Si₀.₅Ge₀.₅(100)-(2×1) with its dimer atoms each bearing one F, etch step (*Si)GeF3 + F(g) → *Si• + GeF4(g) (F• breaking the last Ge-Si back bond, from the Ge side; once the site has reacted with 2 F2), reactant-state bonds at one Ge centre: r(Ge–F) = 1.70/1.74/1.75 Å, r(Ge–Si) = 2.38 Å, cell area = 1.22 nm² by r2SCAN+rVV10 (remark: one random arrangement of the alloy) => zero-point correction to the reaction energy (from the separated reactants to the separated products) 0.04 eV
amorphous SiO₂ surface bearing 4.1 Si-CH₃ groups per square nanometer, etch step (*O)2Si(CH3)2 + HF(g) + HF(g) → (*O)SiF(CH3)2 + *OH + HF(g) (HF breaking the Si-O back bond, with a second HF as the proton's relay), Si center, neighbors before reaction O (1.64 Å), O (1.65 Å), C (1.84 Å) and C (1.85 Å), scission of the 1.65 Å bond, 1.45 nm² cell by r2SCAN+rVV10 (remark: may include the release of crowding strain; one patch of a glass that a learned potential made; one site of one small amorphous model) => zero-point correction to the reaction energy (from the separated reactants to the separated products) 0.06 eV
amorphous Al2O3 with 7.2 OH per nm², etch step *Al + *OH + HCl(g) → *Al-Cl + H2O(g) (HCl turning OH into H2O), 1.11 nm² cell by r2SCAN+rVV10 (remark: one patch of a glass that a learned potential made; the surface is metastable, as it has a lower form) => zero-point correction to the reaction energy (from the separated reactants to the separated products) 0.05 eV
clean (001) surface of germanium with 2×1 periodicity, reaction SiCl2(g) → SiCl2* (addition to dangling bonds; the Si atom bridges the two sites) at neighbouring atoms of two dimers in one row (bare Ge and bare Ge), 2.56 nm² surface cell by r2SCAN+rVV10 => zero-point correction to the reaction energy (from the separated reactants to the product) 0.06 eV
Si(111), with one F on each top Si atom, etch step F(g) → F (on the site's own Si), with none of the surface's bonds parted (the first reaction of F• near the Si-Si back bond of (*Si)3SiF), 1.15 nm² cell by r2SCAN+rVV10 (remark: its electronic state is in doubt) => zero-point correction to the reaction energy (from the separated reactants to the product) 0.05 eV
fluorinated rutile GeO2(110), with 5.6 terminal F and 5.6 bridging F per nm², etch step *GeF2 + HCl(g) → *GeF2-Cl + H (on 1 O) (HCl splitting its H-Cl bond), at a site with one Ge that starts bonded to O at 1.84, O at 1.84, O at 1.86, O at 1.86, F at 1.92 and F at 1.92 Å, 1.07 nm² cell by r2SCAN+rVV10 (remark: other bonds change too; sensitive to the slab's thickness; the product isn't quite the equation's) => zero-point correction to the reaction energy (from the separated reactants to the product) 0.17 eV
hydroxylated monoclinic ZrO2(-111), with 2.3 terminal OH, 2.3 bridging OH and 2.3 H2O per nm², etch step *Zr + *OH + HBr(g) → *Zr-Br + H2O(g) (HBr turning OH into H2O), 1.33 nm² surface cell by r2SCAN+rVV10 => zero-point correction to the reaction energy (from the separated reactants to the separated products) 0.04 eV
clean (0001) surface of Ru, reaction SiH2Cl2 → SiH2Cl* + Cl* (dissociative adsorption), 1.01 nm² surface cell by r2SCAN+rVV10 (remark: other bonds change too) => zero-point correction to the reaction energy (from the separated reactants to the product) -0.14 eV
clean (111) surface of Ir, reaction SiH3(NiPr2) → SiH3* + NiPr2* (dissociative adsorption), 1.02 nm² surface cell by r2SCAN+rVV10 (remark: a structure isn't fully relaxed; crowded by its periodic images; other bonds change too) => zero-point correction to the reaction energy (from the separated reactants to the product) -0.13 eV
4H-SiC(0001), with one H on each top Si atom, etch step (*C)SiH3 + H(g) → *CH + SiH3(g) (H• breaking the last Si-C back bond, from the C side; once the site has reacted with 2 H2), 0.98 nm² cell by r2SCAN+rVV10 (remark: may include the relief of strain in an etched pit; on the hexagonally stacked one of this polytype's two terraces) => zero-point correction to the reaction energy (from the separated reactants to the separated products) 0.13 eV
Nb(110) with 0.8 F per nm² on its terrace, etch step *NbF + *F → NbF2(g) (the Nb is an adatom, and takes F from the terrace), 1.23 nm² cell by r2SCAN+rVV10 (remark: the open-shell product is less sure) => zero-point correction to the reaction energy (to the separated products) -0.06 eV
Si₅₂N₅₆H₁₆ model of Si-rich a-SiN:H with 13% hydrogen content, reaction Si-N + HF → Si-F + H-N of one molecule with one Si-N bond, single reaction site picked for a low TS: breaking bond 1.85 Å, first shell of attacked Si 4 N, first shell of leaving N 3 Si, angles to the bond at leaving atom 110° and 131° by r2SCAN+rVV10 (remark: the glass is a bond-switching model; the molecule splits at another bond first) => zero-point correction to the reaction energy (from the free gas and the empty glass) 0.15 eV
amorphous Si₃N₄ with F and NH surface densities of 4.3 and 4.3 nm⁻², respectively, etch step (*N)SiF3 + H2O(g) → *NH + SiF3(OH)(g) (H2O breaking the last Si-N back bond; once the site has reacted with 2 HF), surface Si with pre-reaction bonds to F of 1.57, 1.57 and 1.58 Å and to N of 1.68 Å, of which the 1.68 Å one breaks, lateral cell area 1.16 nm² by r2SCAN+rVV10 (remark: its edge-sharing tetrahedra may be unusually reactive; one patch of a glass that a learned potential made; one site of one small amorphous model; the reference surface relaxed to a lower form; the surface is metastable, as it has a lower form) => zero-point correction to the reaction energy (from the separated reactants to the separated products) 0.03 eV
amorphous HfAl2O5, reaction Hf-O + H2O → Hf-OH + H-O of one molecule with one Hf-O bond, at one 3.89 Å bond picked for a low transition state and for a low product, with the attacked Hf bonded to 6 O, and the leaving O to 1 Al and 2 Hf at angles of 64°, 67° and 134° to the bond by r2SCAN+rVV10 (remark: a learned potential made the glass; other bonds change too; the molecule falls apart with next to no barrier; the attacked bond doesn't fully break; counted from a lower form of the glass) => zero-point correction to the reaction energy (from the free gas and the empty glass) 0.12 eV
Al(111) with 0.9×10¹⁴ Br/cm² on its terrace, etch step *AlBr + *Br → AlBr2(g) (the Al is an adatom, and takes Br from the terrace), 1.10 nm² surface cell by r2SCAN+rVV10 (remark: the open-shell product is less sure) => zero-point correction to the reaction energy (to the separated products) -0.02 eV
a-Ta₂O₅ with 4.7 OH/nm², reaction O-H* + O-Hf(NMe2)3* → (O)2Hf(NMe2)2* + HNMe2 (later ligand exchange; following O-H* + Hf(NMe2)4 → O-Hf(NMe2)3* + HNMe2; the grafted Hf is bonded to one O and one OH of the surface), 1.27 nm² surface cell by r2SCAN+rVV10 (remark: one patch of a glass that a learned potential made; the initial surface has a lower form) => zero-point correction to the reaction energy (to the separated products) 0.03 eV
RuAl(110) with a terrace Cl coverage of 6.0 nm⁻², etch step *AlCl + *Cl → AlCl2(g) (the Al is an adatom, and takes Cl from the terrace), 1.00 nm² surface cell by r2SCAN+rVV10 (remark: its electronic state is in doubt; r2SCAN+rVV10's magnetism here may be an artefact; the open-shell product is less sure) => zero-point correction to the reaction energy (to the separated products) -0.06 eV
clean GaN(0001) with N adatoms, strained by +1.5% in its plane, reaction 2 N (adatoms) → N2(g) (desorption of a group V dimer) at two adatoms in neighbouring hollows (bare N and bare N), not counting the cost of moving one adatom there from the 2×2 pattern, 1.08 nm² cell by r2SCAN+rVV10 => zero-point correction to the reaction energy (to the separated products) -0.09 eV
bare TiN(100), etch step *NH2 + *NH → *N + NH3(g) (NH3 forming from NH2 and a neighbouring NH; once the site has reacted with 3 HCl), 1.16 nm² cell by r2SCAN+rVV10 (remark: the initial surface has a lower form; the initial surface may have a lower form) => zero-point correction to the reaction energy (to the separated products) -0.07 eV
clean AlN(000-1)-2×2 with Al adatoms, reaction In(CH3)3(g) → In(CH3)2* + CH3* (dissociative adsorption; In(CH3)2 goes to the N rest atom and CH3 to the Al adatom) at an adatom and the nearest rest atom (bare Al and bare N), 1.00 nm² cell by r2SCAN+rVV10 (remark: other bonds change too) => zero-point correction to the reaction energy (from the separated reactants to the product) 0.01 eV
a-InGaZnO₄ surface, no adsorbates, etch step *GaF2 + HF(g) → *GaF2-F + H (on 1 O) (HF splitting its H-F bond; once the site has reacted with 2 HF), 1.16 nm² surface cell by r2SCAN+rVV10 (remark: a surface atom is also pulled from its site; one patch of a glass that a learned potential made; other bonds change too; the product isn't quite the equation's) => zero-point correction to the reaction energy (from the separated reactants to the product) 0.11 eV
adsorbate-free Mo(110), etch step ClF3(g) → Cl (on 3 Mo) + 3 F (each on 3 Mo) (ClF3 breaking its Cl-F bond), 1.12 nm² surface cell by r2SCAN+rVV10 => zero-point correction to the reaction energy (from the separated reactants to the product) -0.01 eV
(01-12) surface of α-AlF₃ at its pentacoordinate site, ligand transfer F* + AlCl3 → Cl* + AlFCl2, which hands Cl to a top Al atom (originally bonded to 5 F), 1.92 nm² surface cell by r2SCAN+rVV10 (remark: the ligand ends on another atom) => zero-point correction to the reaction energy (from the separated reactants to the separated products) -0.01 eV
Re(0001) with 1.0 O per nm² on its terrace, etch step *ReO + *O → ReO2(g) (the Re is an adatom, and takes O from the terrace), 1.05 nm² cell by r2SCAN+rVV10 (remark: the open-shell product is less sure) => zero-point correction to the reaction energy (to the separated products) -0.04 eV